{"compound": "MgVTeO6", "space_group": "P-31c", "method": "DFT-r2SCAN", "electron occupation of the 3d subshell per vanadium atom": 2.9, "V 3d-band center vs. VBM (occupied states) [eV]": -3.65, "electron occupation of the 5s subshell per tellurium atom": 0.7, "Te 5s-band center vs. VBM (occupied states) [eV]": -10.77, "electron occupation of the 5p subshell per tellurium atom": 1.2, "Te 5p-band center vs. VBM (occupied states) [eV]": -6.95}
{"compound": "monoclinic CdMgSeTe", "space_group": "Cc, No. 9", "method": "r2SCAN+rVV10", "electron occupation of the 4p subshell per selenium atom": 5.3, "Se 4p-band center vs. VBM (occupied states) [eV]": -2.07}
{"compound": "rhombohedral Al2Cl8CsNa", "space_group": "R-3, No. 148", "method": "r2SCAN+rVV10", "electron occupation of the 5p subshell per cesium atom": 6.0, "Cs 5p-band center vs. VBM (occupied states) [eV]": -5.43, "electron occupation of the 3p subshell per aluminum atom": 1.5, "electron occupation of the 3p subshell per chlorine atom": 5.5, "Cl 3p-band center vs. VBM (occupied states) [eV]": -1.13}
{"compound": "orthorhombic CaInKTe3", "space_group": "Cmcm, No. 63", "method": "r2SCAN+rVV10", "electron occupation of the 3p subshell per potassium atom": 6.0, "K 3p-band center vs. VBM (occupied states) [eV]": -13.93, "electron occupation of the 5s subshell per indium atom": 1.1, "In 5s-band center vs. VBM (occupied states) [eV]": -5.98, "electron occupation of the 5p subshell per indium atom": 1.9, "electron occupation of the 5s subshell per tellurium atom": 1.8}
{"compound": "orthorhombic Al5ErPt3", "space_group": "Pnma, No. 62", "method": "DFT-r2SCAN", "electron occupation of the 5d subshell per erbium atom": 2.0, "Er 5d-band center vs. EF (occupied states) [eV]": -2.81, "electron occupation of the 5d subshell per platinum atom": 9.0, "Pt 5d-band center vs. EF (occupied states) [eV]": -4.40, "electron occupation of the 3p subshell per aluminum atom": 2.2, "Al 3p-band center vs. EF (occupied states) [eV]": -4.15}
{"compound": "Sc6PuO12", "space_group": "R-3", "method": "r2SCAN+U", "electron occupation of the 3d subshell per scandium atom": 1.2, "Sc 3d-band center vs. VBM (occupied states) [eV]": -2.89, "electron occupation of the 6d subshell per plutonium atom": 1.6, "Pu 6d-band center vs. VBM (occupied states) [eV]": -3.99, "electron occupation of the 5f subshell per plutonium atom": 4.7, "Pu 5f-band center vs. VBM (occupied states) [eV]": -2.01}
{"compound": "orthorhombic IrRhSr", "space_group": "Imma, No. 74", "method": "DFT-r2SCAN", "electron occupation of the 4d subshell per rhodium atom": 8.5, "Rh 4d-band center vs. EF (occupied states) [eV]": -1.95, "electron occupation of the 5d subshell per iridium atom": 8.1, "Ir 5d-band center vs. EF (occupied states) [eV]": -2.41}
{"compound": "orthorhombic GaLa4NTe", "space_group": "Cmcm, No. 63", "method": "r2SCAN+rVV10", "electron occupation of the 4p subshell per gallium atom": 2.3, "Ga 4p-band center vs. EF (occupied states) [eV]": -1.18, "electron occupation of the 2p subshell per nitrogen atom": 3.8, "N 2p-band center vs. EF (occupied states) [eV]": -3.24, "electron occupation of the 5s subshell per tellurium atom": 1.6, "Te 5s-band center vs. EF (occupied states) [eV]": -12.24}
{"compound": "MgNi2Sn", "space_group": "P63/mmc", "method": "DFT-r2SCAN", "electron occupation of the 3d subshell per nickel atom": 9.0, "Ni 3d-band center vs. EF (occupied states) [eV]": -1.69, "electron occupation of the 5s subshell per tin atom": 1.5, "Sn 5s-band center vs. EF (occupied states) [eV]": -8.19, "electron occupation of the 5p subshell per tin atom": 3.5, "Sn 5p-band center vs. EF (occupied states) [eV]": -3.61}
{"compound": "triclinic Br4PuSc", "space_group": "P-1, No. 2", "method": "r2SCAN+rVV10", "electron occupation of the 3d subshell per scandium atom": 1.7, "Sc 3d-band center vs. VBM (occupied states) [eV]": -2.71, "electron occupation of the 6d subshell per plutonium atom": 1.6, "Pu 6d-band center vs. VBM (occupied states) [eV]": -4.51, "electron occupation of the 5f subshell per plutonium atom": 5.7, "Pu 5f-band center vs. VBM (occupied states) [eV]": -0.79}
{"compound": "tetragonal BaGaIr", "space_group": "P4/nmm, No. 129", "method": "r2SCAN+rVV10", "electron occupation of the 4p subshell per gallium atom": 2.5, "Ga 4p-band center vs. EF (occupied states) [eV]": -2.52}
{"compound": "tetragonal Al5CoLa", "space_group": "P4/mmm, No. 123", "method": "DFT-r2SCAN", "electron occupation of the 3p subshell per aluminum atom": 2.0, "Al 3p-band center vs. EF (occupied states) [eV]": -3.10}